DFT results

MgSiO$_{3}$ in non-crystalline form, reaction Si-O + NH3 → Si-NH2 + H-O of one molecule with one Si-O bond, at one 1.56 Å bond picked for a low transition state and for a low product, with the attacked Si bonded to 4 O, and the leaving O to 1 Si and 1 Mg at an angle of 135° to the bond / PBE0-D3(BJ) on r2SCAN+rVV10 geometries (remark: barely checked against measurements; a learned potential made the glass; other bonds change too; probably about 0.2 eV too low, to judge by coupled cluster on molecules; the search is unsure in glasses with a metal; the attacked bond doesn't fully break; a higher saddle may lie on the way) / transition-state energy (relative to the free gas and the empty glass) 0.23 eV
one Sn atom on free-standing monolayer 1H-TaS2 with one Ta vacancy / rev-vdW-DF2 (remark: not checked against measurements; leaving the opening costs more) / barrier to pass through the sheet from its deepest site 1.02 eV